Calculated properties

Ga2BP3 (P3m1)
functional: LDA+SOC
electron effective mass: 0.38 m₀

ordered In0.5Al0.5N (P3m1), +2.25% uniaxial deformation along [1-100], cell otherwise fixed
functional: PBE+D3(BJ)
electron effective mass: 0.14 m₀

BaCaSn2O6 (Imm2)
functional: PBEsol
electron effective mass: 0.33 m₀

Sr2TiN2F2 (I4/mmm), at p = 10 GPa
functional: PBE
remark: doubtful: the gap is so narrow that the bands may be inverted
electron effective mass: 0.13 m₀

ordered Zn0.5Cd0.5In2Se4 (C2)
functional: r²SCAN+rVV10
electron effective mass: 0.14 m₀

YGaN2 (R-3m)
functional: PBEsol
electron effective mass: 0.40 m₀

yttrium orthotantalate (Pmn2_1)
functional: PBEsol
electron effective mass: 0.98 m₀

aurous chloride, two-dimensional (2D) nanosheet, cell parameters taken from AuBr
functional: LDA
electron effective mass: 2.87 m₀

ordered Cs0.5Na0.5NbO3 (P4/mmm)
functional: r2SCAN
remark: doubtful
electron effective mass: 0.42 m₀

WSeTe (P6_3mc)
functional: PBE+D3(BJ)
electron effective mass: 0.42 m₀

BeCd3S2Se2 (P3m1), (11-20) in-plane biaxial strain of +0.5%
functional: GLLB-SC
electron effective mass: 0.17 m₀

cadmium metastannate (C2/m)
functional: PBEsol
electron effective mass: 0.12 m₀

ordered ScIn0.5Ga0.5O3 (P-6m2)
functional: PBE
electron effective mass: 0.39 m₀

Hf2ZrS5Se (P3m1), +0.75% biaxial strain in the (0001) plane
functional: r²SCAN+D3(BJ)
electron effective mass: 0.76 m₀

RbNa5S6 (Amm2), (010) in-plane biaxial strain of +3%
functional: LDA
electron effective mass: 0.37 m₀

LiNbO3-type magnesium titanium trioxide
functional: r²SCAN+rVV10
electron effective mass: 1.86 m₀

Mg3SSeTe (Imm2)
functional: PBE
electron effective mass: 0.22 m₀

GaAlO3 (R3m), (0001) in-plane biaxial strain of -1%
functional: TPSS
electron effective mass: 0.32 m₀

ZrSiC2 (P6_3mc), (0001) in-plane biaxial strain of -1.2%
functional: PBE
electron effective mass: 0.46 m₀

lithium aluminum disulfide (R-3m)
functional: mBJ
electron effective mass: 0.54 m₀

matlockite-type BaFI (P4/nmm), +1.6% uniaxial strain along [100], other dimensions held
functional: PBEsol+D3(BJ)
electron effective mass: 0.46 m₀

Sn2Si2SO7 (Cm)
functional: SCAN
electron effective mass: 0.33 m₀

InScB2S6 (R-3)
functional: PBEsol
electron effective mass: 0.78 m₀

barium fluorohydride (F-43m)
functional: LDA
remark: doubtful
electron effective mass: 1.58 m₀

CdHgZn2Te4 (P3m1)
functional: LDA
electron effective mass: 0.04 m₀

Ge3Si3N8 (C2), -2.4% biaxial strain in the (010) plane
functional: PBE
electron effective mass: 0.39 m₀

cubic lead(II) titanate (Pm-3m)
functional: AM05
remark: doubtful
electron effective mass: 0.65 m₀

Mo4SSe7 (P3m1), +2% biaxial strain in the (0001) plane, other dimensions held
functional: GFN1-xTB (tight binding)
electron effective mass: 0.76 m₀

InCl, sheet
functional: LDA
electron effective mass: 0.33 m₀

ordered Mg0.2Cd0.4Zn0.4Te (Imm2), (001) in-plane biaxial strain of -2%
functional: LDA
electron effective mass: 0.09 m₀

YSc2In3N6 (I4mm)
functional: PBEsol
electron effective mass: 0.29 m₀

wurtzite AlN (P63mc)
functional: PBEsol
electron effective mass: 0.30 m₀